Calculated properties

Crystal & Symmetry & Functional & Volume per atom [Å³ per atom] \\
\hline
Ag₆N₂O₆SeS & R3 & LDA & 13.7 \\